When bis(cyclopentadienyl)dimethylhafnium adsorbed on a full inhibitor layer of acetic acid (bound by AcOH + OH* → C2H3O2* + H2O; 6.7 per nm²), less one molecule per cell, on a-HfO₂ with an OH site density of 6.7 sites/nm² (1.19 nm² slab cell, gas phase at 10 Pa) is calculated with transition-state theory on r2SCAN+rVV10 (remark: not checked against measurements; one patch of a glass that a learned potential made; with estimated vibrations), the log10 of the equilibrium fractional coverage by the intact molecule, ignoring reactions (250 °C) is -7.7.

When tetrakis(dimethylamido)hafnium adsorbed on bare WC(0001), ending in W (0.88 nm² cell, gas at 10 Pa) is calculated with transition-state theory on r2SCAN+rVV10 (remark: not checked against measurements), the log10 of the equilibrium fractional coverage by the intact molecule, ignoring reactions (250 °C) is 0.0.

When MoO2Cl2 adsorbed on a full inhibitor layer of ethanol (bound by EtOH → C2H5O* + ½ H2; 5.7 per nm²), less one molecule per cell, on clean (0001) facet of Ru (1.57 nm² slab cell, gas phase at 10 Pa) is calculated with transition-state theory on rev-vdW-DF2//r2SCAN+rVV10 (remark: not checked against measurements; it binds more strongly between the inhibitors; the adsorbed precursor is ionized, so this holds only at about one per cell; with estimated vibrations), the log10 of the equilibrium fractional coverage by the intact molecule, ignoring reactions (400 °C) is -8.9.

We ran transition-state theory on r2SCAN+rVV10 on (2,4-dimethylpentadienyl)(ethylcyclopentadienyl)ruthenium adsorbed on methylated a-SiO₂ (SiOCH model) with 2.8 Si-CH₃ and 1.4 OH per nm² (1.45 nm² slab cell, gas phase at 10 Pa) (remark: not checked against measurements; one patch of a glass that a learned potential made; the slab may have a lower form) and found that its log10 of the equilibrium fractional coverage by the intact molecule, ignoring reactions (250 °C) is -6.0.

We ran transition-state theory on HSE06-D3(BJ)//r2SCAN+rVV10 on tris(acetylacetonato)ruthenium adsorbed on OH/NH-covered β-Si₃N₄(0001), with 6.0 OH nm⁻² and 6.0 NH nm⁻² (1.50 nm² slab cell, gas phase at 10 Pa) (remark: not checked against measurements; a lower, reacted state exists; the slab has a lower form) and found that its log10 of the equilibrium fractional coverage by the intact molecule, ignoring reactions (250 °C) is -6.8.

When MoO2Cl2 adsorbed on a full inhibitor layer of 1,2,4-triazole (bound by triazole + OH* → C2H2N3* + H2O; 2.7 per nm²), less one molecule per cell, on a-Al₂O₃ with an OH site density of 7.2 sites/nm² (1.11 nm² slab cell, gas phase at 10 Pa) is calculated with transition-state theory on rev-vdW-DF2//r2SCAN+rVV10 (remark: not checked against measurements; one patch of a glass that a learned potential made; the slab has a lower form; with estimated vibrations), the log10 of the equilibrium fractional coverage by the intact molecule, ignoring reactions (400 °C) is -3.5.

When (cyclopentadienyl)tris(dimethylamido)hafnium adsorbed on a full inhibitor layer of ethanol (bound by EtOH → C2H5O* + ½ H2; 6.7 per nm²) on clean (110) facet of W (1.48 nm² slab cell, gas phase at 10 Pa) is calculated with transition-state theory on r2SCAN+rVV10 (remark: not checked against measurements; with estimated vibrations), the log10 of the equilibrium fractional coverage by the intact molecule, ignoring reactions (250 °C) is -8.7.

We ran transition-state theory on r2SCAN+rVV10 on MoO2Br2 adsorbed on a full inhibitor layer of bis(dimethylamino)dimethylsilane (bound by SiMe2(NMe2)2 → SiC4H12N* + C2H6N*; 1.1 per nm²) on clean TiN (100) facet (1.78 nm² slab cell, gas phase at 10 Pa) (remark: not checked against measurements; with estimated vibrations) and found that its log10 of the equilibrium fractional coverage by the intact molecule, ignoring reactions (400 °C) is 0.0.

We ran transition-state theory on HSE06-D3(BJ)//r2SCAN+rVV10 on HfCl4 adsorbed on a-Ta₂O₅ with an OH site density of 4.7 sites/nm² (1.27 nm² slab cell, gas phase at 10 Pa) (remark: not checked against measurements; one patch of a glass that a learned potential made; the slab has a lower form) and found that its log10 of the equilibrium fractional coverage by the intact molecule, ignoring reactions (250 °C) is 0.0.

We ran transition-state theory on ωB97M-V//r2SCAN+rVV10 on tetrakis(dimethylamido)hafnium adsorbed on a full inhibitor layer of ethanol (bound by EtOH + OH* → C2H5O* + H2O; 4.5 per nm²) on hydroxylated monoclinic ZrO₂(1̄11) with 4.5 bridging OH nm⁻² (1.33 nm² slab cell, gas phase at 10 Pa) (remark: not checked against measurements; with estimated vibrations) and found that its log10 of the equilibrium fractional coverage by the intact molecule, ignoring reactions (250 °C) is -9.0.

We ran transition-state theory on r2SCAN+rVV10 on tricarbonyl(trimethylenemethane)ruthenium adsorbed on a full inhibitor layer of 3-hexyne (bound by hexyne → C6H9* + ½ H2; 3.3 per nm²) on clean (110) facet of Mo (1.54 nm² slab cell, gas phase at 10 Pa) (remark: not checked against measurements; with estimated vibrations) and found that its log10 of the equilibrium fractional coverage by the intact molecule, ignoring reactions (250 °C) is -9.6.

We ran transition-state theory on HSE06-D3(BJ)//r2SCAN+rVV10 on tetrakis(tert-butoxo)hafnium adsorbed on a-TiO₂ with an OH site density of 4.1 sites/nm² (1.46 nm² slab cell, gas phase at 10 Pa) (remark: not checked against measurements; crowded by its periodic images; one patch of a glass that a learned potential made) and found that its log10 of the equilibrium fractional coverage by the intact molecule, ignoring reactions (250 °C) is 0.0.

We ran transition-state theory on optB88-vdW//r2SCAN+rVV10 on bis(ethylcyclopentadienyl)ruthenium adsorbed on a full inhibitor layer of benzotriazole (bound by benzotriazole → C6H4N3* + ½ H2; 4.7 per nm²), less one molecule per cell, on clean (111) facet of Cu (1.48 nm² slab cell, gas phase at 10 Pa) (remark: not checked against measurements; with estimated vibrations) and found that its log10 of the equilibrium fractional coverage by the intact molecule, ignoring reactions (250 °C) is -7.7.